Calculated properties

Task: estimate the r2SCAN on r2SCAN+rVV10 geometries result for the reaction Y-O + NH3 → Y-NH2 + H-O of one molecule with one Y-O bond in a-Y₂O₃ (bond length 2.33 Å, site chosen for a low product, attacked atom Y (7 O), leaving atom O (4 Y, at 103°, 132° and 139° to the bond)) (remark: barely checked against measurements; a learned potential made the glass; other bonds change too; probably about 0.2 eV too low, to judge by coupled cluster on molecules; the search is unsure in glasses with a metal; includes a lasting rearrangement of the glass).
Answer: TS energy (relative to the isolated molecule and bare glass) 0.78 eV

Q: What does r2SCAN+rVV10 give for the reaction Si-O + NH3 → Si-NH2 + H-O of one molecule with one Si-O bond in amorphous Si₄₄O₆₆ (SiOₓ, x = 1.5) (at one Si–O–Si linkage of 153°, 1.63 Å breaking bond selected for a low-energy final state, target Si bonded to 4 O, leaving O to 2 Si) (remark: barely checked against measurements; the glass is a bond-switching model; probably about 0.2 eV too low, to judge by coupled cluster on molecules)?
A: The TS energy (relative to the isolated molecule and bare glass) is 0.81 eV and the activation energy relative to the molecule's lowest-energy state next to the bond is 1.21 eV.

Task: estimate the r2SCAN on r2SCAN+rVV10 geometries result for the reaction Ta-N + NH3 → Ta-NH2 + H-N of one molecule with one Ta-N bond in a-Ta₃N₅ (averaged over 2 representative bonds) (remark: barely checked against measurements; a learned potential made the glass; probably about 0.2 eV too low, to judge by coupled cluster on molecules; the search is unsure in glasses with a metal; the molecule may have easier ways to react; at some sites the attacked bond doesn't fully break).
Answer: TS energy (relative to the isolated molecule and bare glass) 2.90 eV

Task: estimate the r2SCAN+rVV10 result for the reaction Si-O + H2 → Si-H + H-O of one molecule with one Si-O bond in standard-density a-SiO₂ network prepared by the bond-switch technique (for cleavage of one 1.62 Å bond selected for a low transition-state energy, where the attacked Si has 4 O neighbors and the departing O has 2 Si neighbors, with an Si–O–Si angle of 122°) (remark: barely checked against measurements; the glass is a bond-switching model; probably about 0.2 eV too low, to judge by coupled cluster on molecules; the attacked bond doesn't fully break).
Answer: TS energy (relative to the isolated molecule and bare glass) 1.85 eV and activation energy relative to the molecule's lowest-energy state next to the bond 1.97 eV

Task: estimate the r2SCAN+rVV10 result for the reaction O-H* + AlMe2(OiPr) → O-AlMe(OiPr)* + CH4 (first ligand exchange) on hydroxylated m-ZrO₂ ((-111)) with surface densities of 2.3 terminal OH, 2.3 bridging OH and 2.3 H₂O per nm² (periodic surface cell, 1.33 nm²) (remark: this method missed its lab check on barriers).
Answer: transition state energy with respect to the isolated reactants -1.92 eV and reverse reaction barrier relative to the adsorbed product state 2.31 eV

Task: estimate the rev-vdW-DF2 on r2SCAN+rVV10 geometries result for the reaction Al-O + H2S → Al-SH + H-O of one molecule with one Al-O bond in amorphous LaAlO3 (at one 1.73 Å bond picked for a low transition state, with the attacked Al bonded to 4 O, and the leaving O to 2 Al and 1 La at angles of 114° and 138° to the bond) (remark: barely checked against measurements; a learned potential made the glass; other bonds change too; probably about 0.2 eV too low, to judge by coupled cluster on molecules; the search is unsure in glasses with a metal; the attacked bond doesn't fully break; includes a lasting rearrangement of the glass).
Answer: TS energy (relative to the isolated molecule and bare glass) 1.14 eV

Q: What does PBE0-D3(BJ) on r2SCAN+rVV10 geometries give for the reaction Al-O + NH3 → Al-NH2 + H-O of one molecule with one Al-O bond in amorphous Al2SiO5 (at one 1.8 Å bond picked as typical, with the attacked Al bonded to 4 O, and the leaving O to 3 Al at angles of 123° and 127° to the bond) (remark: barely checked against measurements; a learned potential made the glass; other bonds change too; probably about 0.2 eV too low, to judge by coupled cluster on molecules; the search is unsure in glasses with a metal; the attacked bond doesn't fully break)?
A: The TS energy (relative to the isolated molecule and bare glass) is 2.81 eV.

Task: estimate the r2SCAN+rVV10 result for the reaction Si-C + HCl → Si-Cl + H-C of one molecule with one Si-C bond in amorphous Si₄₀C₄₄H₆₀ (SiC:H, [H] = 42 at.%) (for a representative 1.95 Å bond between the Si under attack (bound to 1 H, 3 C) and the leaving-group C (bound to 4 Si, at 108°, 109° and 110° to the bond)) (remark: barely checked against measurements; the glass is a bond-switching model; probably about 0.2 eV too low, to judge by coupled cluster on molecules; the highest of 2 saddles; a higher saddle may lie on the way).
Answer: TS energy (relative to the isolated molecule and bare glass) 2.93 eV and activation energy relative to the molecule's lowest-energy state next to the bond 2.24 eV

Task: estimate the PBE0-D3(BJ) on r2SCAN+rVV10 geometries result for the reaction Y-O + NH3 → Y-NH2 + H-O of one molecule with one Y-O bond in a-Y₂Si₂O₇ (site: one bond selected for low TS energy, length: 2.39 Å, attacked Y neighbours: 8 O, leaving O neighbours: 1 Si + 2 Y, angles to the bond at O: 92°, 112°) (remark: barely checked against measurements; a learned potential made the glass; other bonds change too; probably about 0.2 eV too low, to judge by coupled cluster on molecules; the search is unsure in glasses with a metal).
Answer: TS energy (relative to the isolated molecule and bare glass) 0.15 eV and activation energy relative to the molecule's lowest-energy state next to the bond 0.53 eV

Q: What does rev-vdW-DF2 on r2SCAN+rVV10 geometries give for the reaction Si-O + H2 → Si-H + H-O of one molecule with one Si-O bond in a-Zn₂SiO₄ (averaged over 3 representative bonds) (remark: barely checked against measurements; a learned potential made the glass; probably about 0.2 eV too low, to judge by coupled cluster on molecules; the search is unsure in glasses with a metal; reducing the cations instead may be far more favourable; many such bonds gave no path; at some sites the attacked bond doesn't fully break; a higher saddle may lie on the way; at some sites a higher saddle may lie on the way)?
A: The TS energy (relative to the isolated molecule and bare glass) is 1.95 eV and the activation energy relative to the molecule's lowest-energy state next to the bond is 1.85 eV.

Q: What does RPBE//r2SCAN+rVV10 give for the etch step (*N)2(*NH)Si(OH) + HCl(g) → (*N)2(*NH)SiCl + H2O(g) (HCl replacing OH) on β-Si3N4(0001) with 6.0 NH2 and 6.0 NH per nm² (1.50 nm² cell) (remark: r2SCAN+rVV10 missed its lab check on barriers; a higher saddle may lie on the way)?
A: The barrier height relative to the separated reactants is 1.91 eV and the activation energy of the reverse reaction starting from the adsorbed products is 1.65 eV.

Q: What does r2SCAN on r2SCAN+rVV10 geometries give for the reaction Ge-Ge + H2O → Ge-OH + H-Ge of one molecule with one Ge-Ge bond in amorphous GeSe (lowest found in a search over such bonds) (remark: barely checked against measurements; a learned potential made the glass; probably about 0.2 eV too low, to judge by coupled cluster on molecules)?
A: The TS energy (relative to the isolated molecule and bare glass) is 0.61 eV.